formula & case & functional & remark & result \\
\hline
silicon (001)-2x1 passivated with chlorine except at the sites involved & reaction SiH3Cl(g) → SiH3* + Cl* (dissociative adsorption) at the two atoms of one dimer (bare Si and bare Si), simulation cell of area 2.36 nm² & HSE06-D3(BJ)//r2SCAN+rVV10 & its k-points omit Γ, so the gap may be too wide & calculated gap between the highest occupied and lowest unoccupied levels of the unreacted thin slab (surface states included) 1.56 eV; vacuum-referenced highest occupied level of the unreacted slab -6.31 eV; lowest unoccupied eigenvalue of the slab prior to the step (E$_{vac}$ = 0) -4.75 eV; calculated HOMO–LUMO gap of the thin slab at the TS (including surface states) 1.96 eV; calculated post-reaction bandgap of the thin slab with surface states included and the products still adsorbed 2.29 eV \\
H-terminated 4H-SiC(000$\bar{1}$) & reaction Al(CH3)3(g) + H* → Al(CH3)2* + CH4(g) (exchange with a surface group; the two bonds swap partners) at a surface C atom, simulation cell of area 0.98 nm² & HSE06-D3(BJ)//r2SCAN+rVV10 & its k-points omit Γ, so the gap may be too wide & calculated gap between the highest occupied and lowest unoccupied levels of the unreacted thin slab (surface states included) 3.81 eV; vacuum-referenced highest occupied level of the unreacted slab -4.56 eV; lowest unoccupied eigenvalue of the slab prior to the step (E$_{vac}$ = 0) -0.75 eV; calculated HOMO–LUMO gap of the thin slab at the TS (including surface states) 3.81 eV; calculated thin-slab E$_g$ including surface states after reaction and desorption of any gaseous byproduct 3.79 eV; post-reaction HOMO level of the slab relative to E$_{vac}$ (any gaseous by-product removed) -4.82 eV \\
amorphous Al$_2$O$_3$ with an areal fluorine density of 7.2 atoms/nm² & etch step *AlF2 + HF(g) → *AlF2-F + H (on 1 O) (HF splitting its H-F bond), Al site, starting bond distances to F/F/O/O = 1.65/1.72/1.79/1.82 Å, 1.11 nm² cell & HSE06-D3(BJ)//r2SCAN+rVV10 & one patch of a glass that a learned potential made; one site of one small amorphous model; the surface is metastable, as it has a lower form & calculated gap between the highest occupied and lowest unoccupied levels of the thin slab before reaction, including surface states 5.53 eV; vacuum-aligned HOMO level of the starting slab -9.28 eV; vacuum-referenced lowest unoccupied eigenvalue of the slab prior to the step -3.74 eV; calculated HOMO–LUMO gap of the thin slab at the transition state, including surface states 5.52 eV \\
amorphous Si3N4 with 4.3 NH2 and 4.3 NH per nm² & etch step (*N)3SiF + HF(g) + H2O(g) → (*N)2SiF2 + *NH + H2O(g) (HF breaking the Si-N back bond, with H2O as the proton's relay), at the Si that starts bonded to F at 1.61, N at 1.74, N at 1.74 and N at 1.75 Å, whose 1.74 Å bond breaks, 1.16 nm² cell & r2SCAN+rVV10 & its edge-sharing tetrahedra may be unusually reactive; one patch of a glass that a learned potential made; one site of one small amorphous model; the surface is metastable, as it has a lower form & calculated band gap E$_g$ of the thin slab after reaction (surface states included, any gas-phase product removed) 4.03 eV \\
hydroxylated monoclinic HfO2(001), with 7.6 bridging OH per nm² & reaction O-H* + ZrCl4 → O-ZrCl3* + HCl (first ligand exchange), simulation cell of area 1.06 nm² & HSE06-D3(BJ)//r2SCAN+rVV10 & - & calculated gap between the highest occupied and lowest unoccupied levels of the unreacted thin slab (surface states included) 5.93 eV; vacuum-referenced highest occupied level of the unreacted slab -7.85 eV; lowest unoccupied eigenvalue of the slab prior to the step (E$_{vac}$ = 0) -1.92 eV; calculated HOMO–LUMO gap of the thin slab at the TS (including surface states) 5.30 eV; calculated thin-slab E$_g$ including surface states after reaction and desorption of any gaseous byproduct 5.74 eV; post-reaction HOMO level of the slab relative to E$_{vac}$ (any gaseous by-product removed) -8.71 eV \\
(001)-oriented silicon with a chemisorbed hydrogen adlayer (2×1 reconstruction) & neutral Bi atom on Si's site, simulation cell of area 2.36 nm² & HSE06-D3(BJ)//r2SCAN+rVV10 & its electronic state is in doubt; its k-points omit Γ, so the gap may be too wide & calculated gap of the thin slab with its surface states (with Bi in the second atomic layer) 0.45 eV; highest occupied level of the slab (with Bi in the second atomic layer, relative to vacuum) -3.96 eV; lowest unoccupied level of the slab (with Bi in the second atomic layer, relative to vacuum) -3.51 eV; calculated gap of the thin slab with its surface states (with Bi in the third atomic layer (between the dimer rows)) 0.21 eV; highest occupied level of the slab (with Bi in the third atomic layer (between the dimer rows), relative to vacuum) -3.69 eV; lowest unoccupied level of the slab (with Bi in the third atomic layer (between the dimer rows), relative to vacuum) -3.48 eV \\
bare α-quartz SiO2(0001), closed by siloxane bridges & reaction H2S → SH* + H* (dissociative adsorption), 1.44 nm² cell & HSE06-D3(BJ)//r2SCAN+rVV10 & one edge is a state of the slab's back & calculated gap between the highest occupied and lowest unoccupied levels of the unreacted thin slab (surface states included) 7.71 eV; vacuum-referenced highest occupied level of the unreacted slab -9.71 eV; lowest unoccupied eigenvalue of the slab prior to the step (E$_{vac}$ = 0) -2.00 eV \\
Ge(100)-(2×1):H with one H per dimer atom & etch step (*Ge)2GeF2 + HF(g) + H2O(g) → (*Ge)GeF3 + *GeH + H2O(g) (HF breaking the Ge-Ge back bond, with H2O as the proton's relay; once the site has reacted with 1 HF), in-plane cell area of 1.28 nm² & HSE06-D3(BJ)//r2SCAN+rVV10 & its k-points omit Γ, so the gap may be too wide & calculated gap between the highest occupied and lowest unoccupied levels of the thin slab before reaction, including surface states 1.84 eV; vacuum-aligned HOMO level of the starting slab -5.46 eV; vacuum-referenced lowest unoccupied eigenvalue of the slab prior to the step -3.62 eV; calculated HOMO–LUMO gap of the thin slab at the transition state, including surface states 1.68 eV; calculated band gap E$_g$ of the thin slab after reaction (surface states included, any gas-phase product removed) 1.85 eV; E$_{HOMO}$ of the reacted slab (E$_{vac}$ = 0, any gas product removed) -5.67 eV \\
(100)-oriented Si$_{0.5}$Ge$_{0.5}$ with a 2×1 surface whose dimer atoms each carry one H & etch step (*Si)GeH3 → *SiH + GeH2(g) (GeH2 leaving; once the site has reacted with 2 H2), initial-state bond distances at the Ge site: 1.53, 1.53 and 1.54 Å to H, 2.39 Å to Si, with two of these bonds (1.53, 2.39 Å) breaking, surface cell of 1.22 nm² & HSE06-D3(BJ)//r2SCAN+rVV10 & its k-points omit Γ, so the gap may be too wide; one random arrangement of the alloy; the saddle covers only part of the step & calculated HOMO–LUMO gap of the thin slab at the transition state, including surface states 2.17 eV \\
hydroxylated monoclinic ZrO2(001), with 7.5 bridging OH per nm² & reaction O-H* + Hf(NEtMe)4 → O-Hf(NEtMe)3* + HNEtMe (first ligand exchange), simulation cell of area 1.07 nm² & HSE06-D3(BJ)//r2SCAN+rVV10 & crowded by its periodic images & calculated HOMO–LUMO gap of the thin slab at the TS (including surface states) 3.58 eV \\
H-covered Si(001)-2×1 & neutral N atom on Si's site, 2.36 nm² cell & HSE06-D3(BJ)//r2SCAN+rVV10 & its k-points omit Γ, so the gap may be too wide & calculated gap of the thin slab with its surface states (with N in the top atomic layer, without that site's H) 1.77 eV; highest occupied level of the slab (with N in the top atomic layer, without that site's H, relative to vacuum) -5.27 eV; lowest unoccupied level of the slab (with N in the top atomic layer, without that site's H, relative to vacuum) -3.49 eV \\
H-terminated 4H-SiC(0001) & neutral N atom on Si's site, simulation cell of area 0.98 nm² & HSE06-D3(BJ)//r2SCAN+rVV10 & its k-points omit Γ, so the gap may be too wide & calculated gap of the thin slab with its surface states (with N in the top atomic layer, without that site's H) 2.94 eV; highest occupied level of the slab (with N in the top atomic layer, without that site's H, relative to vacuum) -5.87 eV; lowest unoccupied level of the slab (with N in the top atomic layer, without that site's H, relative to vacuum) -2.92 eV \\
adsorbate-free AlN(10$\bar{1}$0) & etch step HBr(g) → Br (on 1 Al) + H (on 1 N) (HBr splitting its H-Br bond, starting over Al and N), in-plane cell area of 0.93 nm² & HSE06-D3(BJ)//r2SCAN+rVV10 & - & calculated gap between the highest occupied and lowest unoccupied levels of the thin slab before reaction, including surface states 3.89 eV; vacuum-aligned HOMO level of the starting slab -6.34 eV; vacuum-referenced lowest unoccupied eigenvalue of the slab prior to the step -2.45 eV; calculated bandgap of the thin slab with surface states in the adsorbed-product configuration 3.73 eV \\
amorphous Si2N2O with 1.7 NH2, 3.4 OH and 3.4 NH per nm² & etch step (*NH)2(*O)Si(OH) + HF(g) → (*NH)2(*O)SiF + H2O(g) (HF replacing OH), at the Si that starts bonded to O at 1.62, O at 1.66, N at 1.70 and N at 1.73 Å, whose 1.62 Å bond breaks, 1.18 nm² cell & HSE06-D3(BJ)//r2SCAN+rVV10 & its edge-sharing tetrahedra may be unusually reactive; one patch of a glass that a learned potential made; one site of one small amorphous model; the surface is metastable, as it has a lower form & calculated band gap E$_g$ of the thin slab after reaction (surface states included, any gas-phase product removed) 5.19 eV; E$_{HOMO}$ of the reacted slab (E$_{vac}$ = 0, any gas product removed) -6.20 eV; slab LUMO energy vs. vacuum after reaction, with any gas-phase product removed -1.01 eV \\
bare amorphous InGaZnO4 & reaction SiH2Cl2 → SiH2Cl* + Cl* (dissociative adsorption), 1.16 nm² cell & HSE06-D3(BJ)//r2SCAN+rVV10 & one patch of a glass that a learned potential made & calculated gap between the highest occupied and lowest unoccupied levels of the unreacted thin slab (surface states included) 2.99 eV; vacuum-referenced highest occupied level of the unreacted slab -8.03 eV; lowest unoccupied eigenvalue of the slab prior to the step (E$_{vac}$ = 0) -5.04 eV; calculated post-reaction bandgap of the thin slab with surface states included and the products still adsorbed 2.95 eV \\